Computed values

At the r2SCAN+rVV10//rev-vdW-DF2 level, O2 adsorbed on Ru(0001) precovered with 1.3 chd per nm² (1.59 nm² cell, chd: 1,3-cyclohexadiene) (remark: the same calculation in rev-vdW-DF2 missed its lab check on clean surfaces; an adsorbed state may be short-lived; the search may have missed a lower arrangement of the layer) shows an adsorption energy (negative if bound) of -2.32 eV.
According to ωB97X-D3(BJ), an intermediate of the gas-phase ligand exchange Hf(CH3O)4 + Al(CH3)3 → Hf(CH3O)3(CH3) + Al(CH3O)(CH3)2 (singlet, with both the old and the new bonds) has an entropy at 298 K and 1 bar relative to the separated reactants of -187.3 J/(mol K) and a total Hirshfeld charge on the first reactant's atoms of 0.12 e.
At the ωB97M-V//ωB97X-D3(BJ) level, gaseous ZrCp(NH2)2 (name: diamido(cyclopentadienyl)zirconium) shows a change in the cation's energy on relaxing from the neutral's geometry of -0.12 eV.
At the detailed balance with unit sticking on rev-vdW-DF2 level, CH₃C(O)NCH₂ on Cu(111) (remark: this method missed its lab check on binding energies) shows a log10 of the desorption rate constant in s⁻¹ (200 °C) of 5.3, a log10 of the desorption rate constant in s⁻¹ (300 °C) of 7.6 and a log10 of the desorption rate constant in s⁻¹ (400 °C) of 9.2.
According to transition-state theory on optB88-vdW//r2SCAN+rVV10, the reaction O-H* + hexyne → O-(hexyne·H)* (hexyne = 3-hexyne) on a-SiO₂ with a surface OH coverage of 4.1 per nm² (1.45 nm² surface unit cell, gas-phase pressure of 10 Pa) (remark: r2SCAN+rVV10 missed its lab check on sticking probabilities; one patch of a glass that a learned potential made; the slab has a lower form) has a Arrhenius activation energy of the reaction from the adsorbed state (250 °C) of 1.37 eV, a log10 of the rate constant of the reaction from the adsorbed state in s⁻¹ (250 °C) of -2.3, a log10 of the reverse rate constant in s⁻¹ (250 °C) of -6.2 and a log10 of the reaction probability per collision (250 °C) of -10.1.
According to LDA on r2SCAN+rVV10 geometries, the 2-cation-layer free-standing R3 HfO₂(111) slab (Miller indices based on a 5.1 × 5.1 × 5.1 Å unit cell, unpassivated, surfaces named according to the polarization before relaxation) (remark: not checked against measurements; the film left that phase as it relaxed, and what it became depends on the search) has an excess energy per surface area (mean of both faces, relative to the crystal) of 1.241 J/m², an energy relative to the bulk monoclinic (P21/c) phase of 1035.6 meV per cation and a vacuum level at the polarization's positive face minus that at its negative face of 0.00 eV.
According to r2SCAN+rVV10, polar Pca2₁ HfO₂ with cation-site fractions of 3.12% Gd and 3.12% Ta (unstressed, one Hf₃₀GdTaO₆₄ special quasi-random structure, single-domain, long axis labelled 1, positive 3 along the polarization relative to the fluorite parent phase) has a clamped-ion piezoelectric constant e33 of 0.62 C/m², an internal-strain part of the piezoelectric constant e33 of -2.07 C/m² and a clamped-ion elastic constant C33 of 452 GPa.
At the r2SCAN on r2SCAN+rVV10 geometries level, one H2O molecule in organosilicate glass (SiCOH) with two methyl groups to three Si (modelled as Si27C18O45H54) (at one cell's lowest site, centred 1.96 Å from the nearest atom of the undisturbed glass, closest contact H to O 2.15 Å) (remark: not checked against measurements; the glass is a bond-switching model) shows a solution energy (from the free gas, negative if bound) of -0.33 eV.
At the RPBE//rev-vdW-DF2 level, Ir(MeCp)(cod) adsorbed on Ir(111) precovered with 0.6 (MeCp) per nm² (1.61 nm² cell, cod: 1,5-cyclooctadiene) (remark: the same calculation in rev-vdW-DF2 missed its lab check on clean surfaces; it binds differently on the clean surface) shows a change in adsorption energy from the clean surface (positive if weaker) of 0.06 eV.
At the transition-state theory on PBEsol with r2SCAN+rVV10's prefactor level, an isolated Mn adatom on Ag(111) (remark: the same calculation in r2SCAN+rVV10 missed its lab check on barriers; only a scale, as the barrier is under 3 kT) shows a rate per path of hopping in the easiest direction (25 °C) of 1.9e+11 s⁻¹, a rate per path of hopping in the easiest direction (100 °C) of 2.9e+11 s⁻¹, a rate per path of hopping in the easiest direction (250 °C) of 4.7e+11 s⁻¹ and a rate per path of hopping in the easiest direction (400 °C) of 6.1e+11 s⁻¹.
According to PBEsol + Landauer transport, the (213̄3) twin GB in MoP (WC prototype) (remark: the same calculation in r2SCAN missed its lab check on pure metals' clean boundaries) has a specific resistance of 2.10 fΩ m², a mean electron reflection probability of 59.9 % and a Landauer conductance per area of 0.2857 ×10¹⁵ S/m².
At the DD-PBE0 on HSE06 geometries level, an interstitial Fe atom in zinc-blende Si₀.₅Ge₀.₅ (an ordered alloy, charge 0, spin 1, about Td symmetry) shows a net spin on all the Fe atoms of 2.10 electrons, a net spin on all the Ge atoms of -0.17 electrons and a net spin on all the Si atoms of 0.07 electrons.